r²SCAN run on Eu5Si3H [I422, #97] finished: DOS at the Fermi level = 1.05 per eV per atom
r²SCAN run on Sr2InGa [P4/mmm, #123] finished: DOS at the Fermi level = 0.22 per eV per atom
r²SCAN run on Ba2CaPd2 [Immm, #71] finished: DOS at the Fermi level = 0.57 per eV per atom
r²SCAN run on Ru2NbSn [I4/mmm] finished: DOS at the Fermi level = 0.49 per eV per atom